According to r²SCAN, TiCoIrZn (F-43m) has a shear modulus of 79.1 GPa, a Young's modulus of 209 GPa, a Poisson ratio of 0.32, a density of 11.4 g/cm³, a hydrostatic bulk modulus of 193 GPa and a universal anisotropy index of 1.2.